Calculated properties

When SrFe2TiO6 (space group R32) is calculated with rigid-ion Morse (force field), the volume is 11.4 A^3/atom.